compound, space group, case, method, remark, result, observed
VCr3, Cmcm, "(110) surface, 9.3 Å film", SOGGA, doubtful: it includes the strain energy of another functional's geometry, surface energy 3.80 J/m2, -
Mo5W6Nb (001) surface, Immm, t_film = 13.4 Å, hybrid DFT (HSE06), doubtful: it includes the strain energy of another functional's geometry, surface energy 3.55 J/m2, -
PdCoTi4, P4/mmm, -, WC, -, density of states within about 0.2 eV of the Fermi level 0.770 states/eV per atom; spin polarisation near the Fermi level 1.33 %; largest spin moment on one atom 0.583 μB, -
CsMnBr3, P63/mmc, -, SevenNet-l3i5 (machine-learned potential), not the ground state, shear modulus (Hill average) 4.14 GPa; Young's modulus (Hill average) 11.16 GPa; elastic constant C11 20.56 GPa; elastic constant C12 8.50 GPa; elastic constant C13 5.10 GPa; elastic constant C33 32.39 GPa, "C33 39.3 GPa (single crystal, 298 K, ultrasonic phase comparison)"
W2AgLaO8, I-4, -, DFT (r2SCAN), doubtful, hole mass (harmonic mean over directions) 6.329 m_e, -
BaN3Cl, P21/m, -, hybrid DFT (HSE06), -, calculated band gap 5.41 eV, -
YInSe3, R3c, "neutral Y vacancy, 30-atom cell", hybrid DFT (HSE06), -, calculated widest gap near the Fermi level 1.036 eV; calculated gap between filled and empty levels 1.036 eV; net spin moment of the cell 1 μB; largest spin moment on one atom 0.313 μB, -
Al6Rh2CoRu3, Cmmm, "neutral missing ruthenium atom (V_Ru) (site 1 of 2), relative to the pure elements, supercell of 36 atoms", hybrid DFT (HSE06), doubtful: it includes the strain energy of another functional's geometry, formation energy 2.19 eV, -